Calculated properties

We ran harmonic transition-state theory on rev-vdW-DF2 on the loss of one O atom from adsorbed CHC(O)CF2O to the Cu(111) surface, leaving CHC(CF2)O* and O* (remark: this method missed its lab check on barriers) and found that its log10 of the forward rate constant in s⁻¹ (200 °C) is -3.0, its log10 of the forward rate constant in s⁻¹ (300 °C) is -0.1, its log10 of the forward rate constant in s⁻¹ (400 °C) is 1.9 and its log10 of the backward rate constant in s⁻¹ (300 °C, per site at unit coverages) is 10.6.
When C incorporated on the Mg sublattice (C_Mg) in B1 magnesium oxide is calculated with DD-RSH-CAM (remark: a charge may not be stable), the lowest stable charge is -4 e.
When bis(cyclopentadienyl)ruthenium adsorbed on a full inhibitor layer of pyridine (bound by pyridine → C5H4N* + ½ H2; 4.5 per nm²) on bare TiN(100) slab (lateral cell area 1.78 nm², under 10 Pa of gas) is calculated with transition-state theory on optB88-vdW//r2SCAN+rVV10 (remark: not checked against measurements; with estimated vibrations), the log10 of the equilibrium fractional coverage by the intact molecule, ignoring reactions (250 °C) is -6.1.
When W in an interstitial position (W_i) in baddeleyite-type hafnium oxide (charge +3, spin 1/2, about C1 symmetry, nucleus: O with 3 Hf at 2.12 to 2.40 Å and 1 W at 2.13 Å, 2.13 Å from the atom with the most spin) is calculated with r2SCAN on HSE06 geometries, the quadrupole coupling eQVzz/h of ¹⁷O is -3.86 MHz and the net spin on the atom (in its Voronoi cell) is 0.033 electrons.
We ran r2SCAN on r2SCAN+rVV10 geometries on the adsorbed product of the step O-H* + MoO2Cl2 → O-MoO2Cl* + HCl on OH-terminated Si(111) (one OH per surface Si atom) (areal coverage of 0.87 per square nanometer) (remark: an idealized termination; the product may have lower forms) and found that its shift of the vacuum level by the adsorbate (relative to the adsorbate-free surface) is 0.43 eV.
We ran r²SCAN on Si incorporated on the N sublattice (Si_N) in 2H-aluminum nitride and found that its distance from the Si atom to its nearest neighbour, N (charge +5) is 1.79 Å, its displacement of the Si atom from the lattice site (charge +5) is 1.53 Å, its distance from the Si atom to its nearest neighbour, N (charge +3) is 1.83 Å, its displacement of the Si atom from the lattice site (charge +3) is 0.68 Å, its distance from the Si atom to its nearest neighbour, Al (charge 0) is 2.22 Å and its displacement of the Si atom from the lattice site (charge 0) is 0.10 Å.
We ran r²SCAN on an O atom (bonded to 1 In, 1 Ga and 2 Zn; 3.94 Å from the defect) at interstitial H (charge -1; as H on metal; nearest metals Zn at 1.8 Å, In at 1.9 Å, Zn at 2.5 Å, In at 2.7 Å and Ga at 3.3 Å) in amorphous oxide with a metal composition of In:Ga:Zn = 3:1:2 (remark: not checked against measurements; a learned potential made the glass; usually not the lowest form at this charge; includes a lasting rearrangement of the glass; without the cell's charged background, about 0.2 eV higher per unit of positive charge; with the core hole its sign may differ) and found that its initial-state O 1s binding-energy shift (relative to its element's mean in the defect-free film) is 0.19 eV and its initial-state O 1s binding-energy shift (relative to the same atom without the defect) is -0.06 eV.
We ran r2SCAN+rVV10//rev-vdW-DF2 on Zn(C2H5)2 adsorbed on the Mo (110) facet (remark: the same calculation in rev-vdW-DF2 missed its lab check; some starts fell apart, so it may be short-lived) and found that its adsorption energy (negative if bound) is -2.01 eV and its formation energy (against Zn(s), CH4(g) and H2(g)) is 2.21 eV.
We ran rev-vdW-DF2//r2SCAN+rVV10 on NH3 adsorbed on GaAs(100)-(2×2), ending in As-S pairs (associative (non-dissociative) adsorption at 0.78 nm⁻²) (remark: not checked against measurements) and found that its adsorption energy (negative if bound) is -0.47 eV.
We ran r2SCAN+rVV10//rev-vdW-DF2 on SiI3N(CH3)2(a) → N(CH3)2(a) + SiI3(a) at the Si-terminated Mo3Si(110) surface (remark: the same calculation in rev-vdW-DF2 missed its lab check; an adsorbate has partly split) and found that its activation barrier from the adsorbed reactant is 0.40 eV.
When polar orthorhombic HfO2 (space group 29) with cation-site Dy at 12.5% and compensating O vacancies on 3.12% of the O sublattice (zero stress, one Hf28Dy4O62 SQS supercell, coherent switching path through the t-phase) is calculated with r²SCAN (remark: the same calculation in r2SCAN+rVV10 missed its lab check; real films switch at far lower fields), the intrinsic coercive field from the path's steepest slope (forward) is 10.3 MV/cm and the intrinsic coercive field from the path's steepest slope (backward) is 2.9 MV/cm.
When the gas-phase reaction WCl5 + Si(OCH3)(OSiH3)3 → W(OSi(OSiH3)3)Cl4 + CH3Cl (second reactant: a molecular model of a methoxy group; surface modeled: silica) is calculated with ωB97X-D3(BJ), the transition-state entropy at 298 K and 1 bar (relative to the separated reactants, doublet path, step 2 of 2) is -205.8 J/(mol K) and the zero-point contribution to the transition-state enthalpy (relative to the separated reactants, doublet path, step 2 of 2) is -11.0 kJ/mol.
We ran PBEsol ΔSCF on HSE06 geometries on the mean line of the regular Si atoms inside the amorphous SiO2 on the channel's lower face in a stack of Al2O3 on SiO2/Si(001) (remark: one small model of the interface; includes this model's interface dipole) and found that its core-level Si 2p binding energy (from the valence band maximum of Si, calibrated to one measured line) is 102.99 eV.
We ran ωB97M-V/C-PCM//B3LYP-D4 with no outer waters and a literature proton hydration energy on the aqueous half-reaction [MoO2F3(OH)]²⁻ + e⁻ ⇌ [MoO2F3(OH)]³⁻ (remark: the same calculation in ωB97M-V/SMD missed its lab check) and found that its standard reduction potential vs SHE is -1.48 V.
We ran PBE0-D3(BJ)//ωB97X-D3(BJ) on the gas-phase reaction SiCl3(CH2CH2CH3) + Si(NH2)4 → Si(NH2)3(NHSiCl2(CH2CH2CH3)) + HCl (second reactant: a molecular model of an amino group; surface modeled: silicon nitride) (remark: not checked against measurements) and found that its reaction enthalpy at 298 K is 5.2 kJ/mol.
When Al(N(CH3)2)(EtCp) adsorbed on Al/Ir-terminated IrAl(110) is calculated with rev-vdW-DF2, the shortest bond from adsorbate Al to surface Ir is 2.50 Å, the shortest bond from adsorbate Al to surface Al is 2.56 Å, the shortest bond from adsorbate C to surface Ir is 2.22 Å, the shortest bond from adsorbate C to surface Al is 2.30 Å, the longest C-C bond length within the adsorbate is 1.53 Å and the Al-C bond length within the adsorbate is 2.17 Å.
When C on P's site next to interstitial H in zinc-blende InP (space group F-43m) (charge 0, C3v symmetry, local vibrational mode: the highest of 4, mainly a stretch of C-H) is calculated with r²SCAN, the anharmonic fundamental wavenumber (along this mode alone) is 2703 cm-1, the anharmonic first-overtone wavenumber is 5274 cm-1, the anharmonic fundamental wavenumber (with D in place of H) is 2006 cm-1, the anharmonic H/D wavenumber ratio is 1.347 and the anharmonic change of the wavenumber (from the harmonic one) is -4.9 %.
We ran RPBE-D3//r2SCAN+rVV10 on AlMe2Cl adsorbed on α-quartz SiO2(10-10) with 7.6 vicinal silanols per nm² (associative (non-dissociative) adsorption at 0.76 nm⁻²) (remark: the same calculation in r2SCAN+rVV10 missed its lab check; counts from the monomer, though the vapour can be largely dimers) and found that its adsorption energy (negative if bound) is -1.12 eV.
We ran GGA-PBEsol on wurtzite Ga0.75Sc0.25N with La on 8.33% of the cation sites (stress-free, one quasi-random Ga32Sc12La4N48 cell) (remark: not checked against measurements) and found that its lattice constant a is 3.340 Å and its lattice constant c is 5.242 Å.
We ran RPBE ΔSCF on r2SCAN+rVV10 geometries on a Cl atom (in Cl3Si; bonded to Si, and to Ni of the surface) of reacted SiCl4 (split into Cl3Si (on Ni and Si) and Cl (on Si)) on clean NiSi(010) (Pnma setting, b the shortest axis) (areal coverage of 0.89 per square nanometer) (remark: not checked against measurements; the thin slab distorts; the surface is metastable, as it has a lower form; other products may be lower) and found that its core-level Cl 2p3/2 binding-energy shift (relative to Cl bonded to Si in gaseous SiCl4, after adding the adsorbate-free surface's work function) is -2.55 eV.
When H in an interstitial position (H_i) in beta-gallium oxide (space group C2/m) (charge state +1, free-carrier scattering neglected, defect concentration 1 × 10²⁰ cm⁻³, directionally averaged) is calculated with HSE06 (partly with r2SCAN force constants) + T-matrix and Boltzmann transport (remark: the same calculation in r2SCAN missed its lab check on dopants that give free carriers; the defect's scattering is probably a little low), the lattice thermal conductivity at 200 K is 25.2 W/(m K), the lattice thermal conductivity at 400 K is 11.2 W/(m K) and the lattice thermal conductivity at 600 K is 7.35 W/(m K).
When an O atom (neighbours Ga at 1.84 Å (which has 4 O), Ga at 1.93 Å (5 O), Zn at 2.04 Å (5 O)) in amorphous oxide with a metal composition of In:Ga:Zn = 1:3:2 (sample 1, generated by quenching, no defect introduced, smeared by 1 eV, energy axis anchored to the peak position measured for ZnO) is calculated with r2SCAN with half a core hole (remark: not checked against measurements; a learned potential made the glass), the peak cross-section of the O K-edge absorption (1st of 6 peaks) is 0.83 Mb, the peak cross-section of the O K-edge absorption (2nd of 6 peaks) is 0.96 Mb, the peak cross-section of the O K-edge absorption (3rd of 6 peaks) is 0.90 Mb, the peak cross-section of the O K-edge absorption (4th of 6 peaks) is 0.86 Mb, the peak cross-section of the O K-edge absorption (5th of 6 peaks) is 0.84 Mb and the peak cross-section of the O K-edge absorption (6th of 6 peaks) is 0.67 Mb.
When c-[CCCH2CH2CCCHCH]* → CCH2CH2CCCHCHC* on Ru(0001) is calculated with harmonic transition-state theory on optB88-vdW//rev-vdW-DF2 (remark: the same calculation in rev-vdW-DF2 missed its lab check on barriers), the log10 of the forward rate constant in s⁻¹ (200 °C) is 7.1, the log10 of the forward rate constant in s⁻¹ (300 °C) is 8.1, the log10 of the forward rate constant in s⁻¹ (400 °C) is 8.9 and the log10 of the backward rate constant in s⁻¹ (300 °C) is 0.8.
We ran HSE06 + transition-state theory with a kT/h prefactor on a Si dangling bond (backed by two Si and one O) near the interface of SiO2 on Si(001) (model 3) (0.7 Å into the Si from interface 2, total charge +1, reaction: Si-H → bare Si + H in a nearby bond) (remark: one path at one site in one model; this method missed its lab check) and found that its log10 of the zero-point-corrected reverse rate per second (at 125 °C) is 4.2 and its log10 of the zero-point-corrected reverse rate per second (at 400 °C) is 8.0.
We ran GGA-PBEsol on Pd5 Sr1 (space group P6/mmm) (remark: not checked against measurements) and found that its Fermi surface area summed over both spins is 31.2 Å⁻², its mean Fermi velocity is 4.47 ×10⁵ m/s and its density of states at the Fermi level is 0.883 states/(eV atom).
When aqueous [HfF(OH)5]²⁻ (octahedral, singlet) is calculated with ωB97M-V/SMD//B3LYP-D4 with no outer waters, the Wiberg bond order from Hf to F is 0.55, the lowest Wiberg bond order from Hf to hydroxide is 0.62 and the highest Wiberg bond order from Hf to hydroxide is 0.65.
We ran scalar-relativistic PBE0 on an isolated pair of neutral Ca and Pb atoms (lowest electronic state found, classical scattering by the repulsive part of the potential, by centre-of-mass energy) (remark: not checked against measurements) and found that its momentum-transfer cross section (at 100 eV) is 5.04 Å², its momentum-transfer cross section (at 300 eV) is 3.03 Å², its momentum-transfer cross section (at 1000 eV) is 1.61 Å² and its momentum-transfer cross section (at 3000 eV) is 0.840 Å².
When the gas-phase electron-impact dissociative ionization InHF2 + e⁻ → H⁺ + InF2 + 2e⁻ is calculated with PBE0-D3(BJ)//ωB97X-D3(BJ) (remark: not checked against measurements), the thermochemical threshold energy at 0 K is 16.41 eV.
We ran HSE06-D3(BJ)//r2SCAN+rVV10 on the reaction SiH3Cl(g) → SiH3* + Cl* (dissociative adsorption) at two neighbouring top atoms (bare Si and bare Si) on otherwise H-covered 4H-SiC(0001) (0.98 nm² cell) (remark: r2SCAN+rVV10 missed its lab check on barriers; a spin crossing wasn't calculated; its electronic state is in doubt) and found that its activation barrier (from the adsorbed state) is 0.21 eV, its transition-state energy (relative to the separated reactants) is -0.19 eV, its reverse barrier is 3.40 eV and its overall barrier (largest rise from any state to a later one) is 0.21 eV.
We ran HSE on B2 LaTl (geometry optimized at the r²SCAN level) and found that its ballistic conductance per area (across the (001) plane) is 0.275 ×10¹⁵ S/m², its ballistic conductance per area (across the (110) plane) is 0.284 ×10¹⁵ S/m² and its ballistic conductance per area (across the (111) plane) is 0.277 ×10¹⁵ S/m².
We ran transition-state theory on r2SCAN+rVV10 on the reaction H* + H* → H2(g) (recombinative desorption) at two top atoms that surface each other across a trough (Ga-H and N-H) on GaN (10-10) surface, otherwise clean (1.32 nm² surface cell) (remark: this method missed its lab check on barriers) and found that its log10 of the rate constant of crossing the barrier in s⁻¹ (700 °C) is 6.3, its log10 of the rate constant of crossing the barrier in s⁻¹ (900 °C) is 7.4 and its log10 of the rate constant of crossing the barrier in s⁻¹ (1100 °C) is 8.3.
We ran PBEsol + transition-state theory with r2SCAN vibrations on TiSi2 (titanium disilicide) (space group Cmcm) (Ti excess of 0.2 at.%) (remark: the same calculation in r2SCAN missed its lab check on diffusion in compounds; leaves out a mechanism that could be faster; a lower path may exist) and found that its Arrhenius activation energy at 300 °C of the net-transport (not tracer) diffusivity of Ti (along b) is 6.03 eV, its log10 of the net-transport (not tracer) diffusivity of Ti in cm²/s at 100 °C (along b) is -77.9, its log10 of the net-transport (not tracer) diffusivity of Ti in cm²/s at 300 °C (along b) is -49.5 and its log10 of the net-transport (not tracer) diffusivity of Ti in cm²/s at 400 °C (along b) is -41.6.